| crystal | space group | functional | remark | result |
|---|---|---|---|---|
| NaCrSi2O6 | C2/c | r²SCAN+U and HSE06 | - | vibrational frequency with the highest IR intensity 880 1/cm; IR intensity of the most intense mode 1501 km/mol; ΣI_IR 7956 km/mol; highest polar longitudinal optical phonon frequency 1175 1/cm |
| AgCuS | Pnma | r²SCAN+SOC | The undoped crystal's own electrons and holes change the coefficient by 10 μV/K or more up to 10¹⁸ per cm³ at 600 K and up to 10¹⁹ at 900 K, and the second set's often at heavier doping and lower temperature too. Those values, of which some even have their sign reversed, hang on the gap, and on giving electrons and holes the same relaxation time. r2SCAN usually makes a gap too narrow. HSE06 gives these bands a gap of 1.23 eV | intrinsic c-axis conductivity per unit relaxation time (σ$_c$/τ) at T = 300 K 5.4e-06 ×10¹⁸ per Ω m s; intrinsic c-axis conductivity per unit relaxation time (σ$_c$/τ) at T = 600 K 0.012 ×10¹⁸ per Ω m s; intrinsic c-axis conductivity per unit relaxation time (σ$_c$/τ) at T = 900 K 0.22 ×10¹⁸ per Ω m s |